Computed values

Crystal; Case; Method; Remark; Result
t-hafnia; Hf-site Ru (Ru(Hf)); HSE; this charge state isn't settled; "d_min(Ru–O), q = +1 1.90 Å; Ru off-site displacement, q = +1 0.45 Å; d_min(Ru–O), q = 0 1.91 Å; Ru off-site displacement, q = 0 0.34 Å; d_min(Ru–O), q = -1 2.03 Å; Ru off-site displacement, q = -1 0.32 Å"
tetragonal perovskite BTO; Ti-site Ru (Ru(Ti)); HSE; the perfect host is probably unstable at 0 K; "d_min(Ru–O), q = -2 2.10 Å; Ru off-site displacement, q = -2 0.14 Å"